Simulation summary

formula; symmetry; functional; result; measured
tetragonal LiTaO3; P4mm; hybrid DFT (HSE06); "calculated minimum direct band gap 4.86 eV; calculated Eg^SOC 3.81 eV; calculated direct gap Eg,dir with spin-orbit coupling included 4.77 eV"; LiTaO3 (R3c): smallest direct gap 4.9 eV (298 K), band gap 4.7 eV
orthorhombic C9H12N4S2; Fdd2; hybrid DFT (HSE06); "calculated minimum direct band gap 4.23 eV; calculated Eg^SOC 4.18 eV"; -
tetragonal Bi2PdO4; I4cm; hybrid DFT (HSE06); "calculated minimum direct band gap 0.82 eV; calculated Eg^SOC 0.49 eV; calculated direct gap Eg,dir with spin-orbit coupling included 0.75 eV"; -
monoclinic C4H14Cl2N2O; C2/c; hybrid DFT (HSE06); "calculated minimum direct band gap 6.82 eV; calculated Eg^SOC 6.78 eV"; -